First-principles data

Cu2MgGeS2Te2 (space group Fmm2) | r2SCAN | average volume per atom: 23.4 A^3/atom
W2RuNi (space group Pmm2), -1% uniaxial strain along [001] | HSE06 (remark: without LO-TO splitting) | highest Γ-point phonon frequency: 245 1/cm
Mg3Zn4Se7 (space group R3m) | HSE06 | calculated E_gap: 2.56 eV
3R-CuAlO2, -3% biaxial strain in the (11-20) plane | HSE06 | calculated E_gap: 3.66 eV
epsilon1-Cu3Ge, -1% uniaxial strain along [001] | r2SCAN | frequency of the lowest Γ-point optical mode (negative values denote imaginary frequencies): 107.0 1/cm
YPdAu4 (space group F-43m) | LDA | calculated E_gap: 0.00 eV
Ta3Pd2 (space group I4/mmm), +2% biaxial strain in the (001) plane | PBEsol (remark: without LO-TO splitting) | highest Γ-point phonon frequency: 182 1/cm
Cu2InN (space group R-3m) | PBEsol | N(E) within ~0.2 eV of EF: 0.499 states/eV per atom | Fermi velocity averaged over the Fermi surface: 5.657 10⁵ m/s | isotropic shear modulus μ (Hill approximation): 27.93 GPa | Hill Young's modulus EH: 76.98 GPa | elastic stiffness c11: 145.1 GPa | elastic stiffness c12: 90.04 GPa